With PBE0-D3(BJ)//ωB97X-D3(BJ), we obtain for the gas-phase ion-pair process e⁻ + Ge(OH)3 → Ge(OH)2⁺ + OH⁻ + e⁻ (remark: not checked against measurements) a 0 K thermochemical threshold energy of 10.08 eV.

With DFT-r2SCAN, we obtain for the N_O defect in a-In-Ga-O (In/Ga = 3/1) (O site, first coordination shell in the undefected structure: 2 Ga (1.81, 1.99 Å) + 1 In (2.10 Å)) (remark: a learned potential made the glass; not checked against measurements, and a related check on crystals missed; the RPA puts such levels lower in energy; one site in one model; includes a lasting rearrangement of the glass) a (-/+) charge transition level below the CBM of 0.15 eV.

Calculations on N_Si in CaF2-type nickel disilicide with DFT-r2SCAN (remark: not checked against measurements) yield a trace of the relaxation volume tensor of -7.4 Å^3, a dE_f/dε for biaxial strain in the (001) plane, tension positive of 46 meV/% and a strain derivative of the defect formation energy under uniaxial tension along [100] of 13 meV/%.

Calculations on an O atom (bonded to 2 In and 1 Ga; to 3 In and 1 Ga without the defect; 2.47 Å from the defect) at an O vacancy (charge +2; the missing O was bonded to 2 In and 1 Zn; nearest metals In at 2.5 Å, In at 2.5 Å, Zn at 2.6 Å, Ga at 2.7 Å and Ga at 3.4 Å) in a-InGaZnO (In:Ga:Zn = 2:1:1) with DFT-r2SCAN (remark: such values missed their lab check; a learned potential made the glass) yield a ¹⁷O C_Q of 4.43 MHz and an EFG asymmetry parameter η of 0.29.

Calculations on LaCp3 adsorbed on hydroxylated α-Al2O3(0001), with 15.3 bridging OH per nm² (coverage 0.73 per nm², intact) with RPBE-D3//r2SCAN+rVV10 (remark: not checked against measurements) yield an Ead (negative values indicate attraction to the surface) of -1.23 eV.

Calculations on the reaction Mo(N(CH3)2)4(g) + 2 BH3(g) → Mo(s) + 2 BH2N(CH3)2(g) + 2 CH2NH(g) + 2 CH4(g) with ωB97M-V with measured sublimation enthalpies (remark: this method missed its lab check) yield a heat of reaction at 298 K (ΔH) of -4.95 eV.

With DFT-PBEsol, we obtain for Y-doped zinc-blende GaN (50% of cations replaced) (stress-free, Ga24Y24N48 SQS supercell, one configuration) (remark: not checked against measurements) a cell length a of 4.858 Å.

With HSE06 on r2SCAN geometries, we obtain for an O atom (bonded to 1 In and 3 Zn; 2.46 Å from the defect) at an O vacancy holding one H (charge +1; as H on metal; the missing O was bonded to 2 In and 2 Zn; nearest metals In at 2.0 Å, Zn at 2.2 Å, Zn at 2.2 Å, In at 2.6 Å and Zn at 3.2 Å) in amorphous InGaZnO4 (remark: such values missed their lab check; a learned potential made the glass) a ¹⁷O C_Q of 1.80 MHz.

With LAK on r2SCAN geometries, we obtain for an O atom (bonded to 2 In and 1 Ga; 3.95 Å from the defect) at an O vacancy holding one H (charge -1; as H on metal; the missing O was bonded to 4 In; nearest metals In at 1.8 Å, In at 2.0 Å, In at 2.6 Å, In at 2.8 Å and In at 3.4 Å) in a-InGaZnO (In:Ga:Zn = 4:1:1) (remark: such values missed their lab check; a learned potential made the glass; it may ionize in a larger cell; metals trap two of the electrons, and in HSE06 such forms are almost never as stable as charge +1) a ¹⁷O C_Q of -1.91 MHz.

With harmonic transition-state theory on rev-vdW-DF2, we obtain for acac ligand loss from Al(acac)* to give Al* + acac* on Ir(111) (acac: acetylacetonate) (remark: this method missed its lab check on barriers; DFT didn't follow the whole path) a log₁₀ of the forward rate constant kf (s⁻¹) at 200 °C of -9.3, a log₁₀ of the forward rate constant kf (s⁻¹) at 300 °C of -5.7, a log₁₀ of the forward rate constant kf (s⁻¹) at 400 °C of -3.2 and a lg(k_rev/s⁻¹) at 300 °C, site-normalised, unit coverages of 8.7.

With DFT-r2SCAN, we obtain for substitutional Ir on the Ni site in amorphous Ni55W45 (average over sites) (remark: this method missed its lab check; a learned potential made the glass; sites were chosen for an easy hop of the host's atom) an Ea(vacancy hop) − Ea(Ni self-hop), from barrier difference minus vacancy binding of 0.05 eV.

With rev-vdW-DF2//r2SCAN+rVV10, we obtain for AlEt2Cl adsorbed on α-cristobalite SiO2(101) with 4.9 single silanols per nm² (molecular adsorption, coverage 0.61 nm⁻²) (remark: the same calculation in r2SCAN+rVV10 missed its lab check; counts from the monomer, though the vapour can be largely dimers) an Ead (negative values indicate attraction to the surface) of -1.36 eV.

Calculations on the H_i-Ge_Al associate in 2H-aluminum nitride (net charge 0 e) with DFT-r2SCAN (remark: such values missed their lab check) yield a mean N 1s BE shift vs. defect-free bulk in the initial-state approximation (2 atoms 1.9 Å from the defect centre, lower-valued of 2 groups at this distance) of 0.41 eV, an initial-state chemical shift of the nitrogen 1s binding energy, referenced to the perfect lattice, for the atom with the higher value of 2 distinct kinds lying 1.9 Å from the centre of the defect of 0.63 eV, a mean initial-state N 1s binding energy shift of 2 atoms at 2.8 Å from the defect centre, relative to the pristine crystal of -0.11 eV, an initial-state ΔEB(N 1s), defective minus perfect crystal, for a single atom 2.9 Å from the defect centre (lower signed value of 2 site types there) of -0.34 eV and an initial-state chemical shift of the nitrogen 1s binding energy, referenced to the perfect lattice, for the atom with the higher value of 2 distinct kinds lying 2.9 Å from the centre of the defect of 0.59 eV.

With r2SCAN with HSE06 band edges, we obtain for Sb_Ge in diamond-cubic germanium (Fd-3m) (remark: this method missed its lab check) a highest stable charge q of 1 e and a lowest thermodynamically stable charge state of 0.00 e.

Calculations on the gas-phase dissociation NbBr4 → NbBr3 + Br with CCSD(T)//ωB97X-D3(BJ) (remark: not checked against measurements) yield a bond dissociation energy (BDE) at 0 K of 3.47 eV.

With DFT (LDA), we obtain for a (110) superlattice of rutile TiO2 and SiO2 (1 and 3 cation planes in turn, stress-free, space group Pmc21, the ideal rutile cell's axes a ≤ b) (remark: the same calculation in r2SCAN+rVV10 missed its lab check; undoped rutile TiO2 comes out much too soft) a polar soft-mode frequency ωSM along a of 381 cm⁻¹, a soft-mode wavenumber along b of 381 cm⁻¹, a frequency of the soft mode polarized along c of 62 cm⁻¹, an a-axis soft-mode contribution normalized to the a-axis ionic dielectric constant of 0.25, a ratio of the soft-mode dielectric strength to the ionic permittivity along b of 0.25 and a Δε_soft/ε_ion along c of 0.19.

With r2SCAN+rVV10, we obtain for Ti_5/GaN(10-10) (clean surface) (non-reacted adsorption configuration) (remark: this method missed its lab check; rests on an intact structure that is metastable against reacting with the surface; the flat form isn't level) an energy of the heaped or upright form less the flat-lying form of 0.41 eV.

With optB88-vdW//rev-vdW-DF2, we obtain for adsorbed H2O on Ru(10-15) (remark: the same calculation in rev-vdW-DF2 missed its lab check on binding energies) a harmonic Gibbs free energy of adsorption at 10 Pa and 200 °C of 0.23 eV, a harmonic Gibbs free energy of adsorption at 10 Pa and 300 °C of 0.44 eV and a harmonic Gibbs free energy of adsorption at 10 Pa and 400 °C of 0.64 eV.

Calculations on gaseous Y(OMe)2⁻ (singlet, anion of: dimethoxoyttrium) with ωB97X-D3(BJ) yield an Y partial atomic charge (Hirshfeld) of -0.15 e and a q_Hirshfeld per OCH₃ ligand of -0.43 e.

Calculations on the ligand transfer F* + Si(CH3)4 → CH3* + SiF(CH3)3, which hands CH3 to a top Hf atom (originally bonded to 5 F and 3 O) on surface-fluorinated monoclinic HfO2(-111) (F coverage: 18.3 atoms/nm²) (surface unit cell of 1.31 nm²) with ωB97M-V//r2SCAN+rVV10 (remark: r2SCAN+rVV10 missed its lab check on barriers; a higher saddle may lie on the way; other bonds change too; the product has a lower form; the starting site has a lower form; the surface is metastable, as it has a lower form) yield an overall barrier including desorption (largest rise from any state to a later one) of 1.95 eV.

Calculations on a freestanding Hf0.5Zr0.5O2 membrane with (001) faces and 6 cation layers, derived from the monoclinic P21/c polymorph (interleaved Hf and Zr planes, top and bottom surfaces each with 1 NH3 adsorbed per 27 Å² cell) with r2SCAN+rVV10 (remark: not checked against measurements; sensitive to the arrangement of H) yield a mean bond length of NH2 with 2 nearest-neighbour cations at the face of higher vacuum energy of 2.26 Å, an average Bader charge q(NH2) at sites with 2 nearest-neighbour cations on the face of higher vacuum level of -0.58 e, a ⟨dM–O⟩ for μ_2-O at the higher-E_vac surface of 2.01 Å, an average partial charge (Bader) of O with cation coordination number 2 at the higher-vacuum-level termination of -1.26 e, a ⟨dM–O⟩ for μ_3-O at the higher-E_vac surface of 2.12 Å and an average partial charge (Bader) of O with cation coordination number 3 at the higher-vacuum-level termination of -1.33 e.

Calculations on a Ga atom (bonded to 4 O at 1.80 to 1.88 Å) (the lower in coupling of 2 such) in a-InGaZnO (In:Ga:Zn = 2:2:1) (quenched sample no. 6, free of defects) with HSE06 on r2SCAN geometries (remark: such values missed their lab check; a learned potential made the glass) yield a ⁷¹Ga quadrupolar coupling constant C_Q of 15.6 MHz.

With r2SCAN-D4//ωB97X-D3(BJ), we obtain for Br⁻ production by DEA to gas-phase CFClBrI with CFClI as the neutral fragment (remark: not checked against measurements) a 0 K thermochemical threshold energy of -0.98 eV.

Calculations on H-decorated O vacancy near the interface of amorphous SiO2 on amorphous InGaZnO4 (interface model 2) (a-SiO2 side of interface 1, d = 1.7 Å) with DFT-r2SCAN (remark: one site in one model; includes a wider rearrangement of the stack; the passivant doesn't stay bonded at the defect; not checked against measurements) yield a binding energy of H relative to a free H atom (positive if bound), charge state +2 before and after binding of 3.17 eV.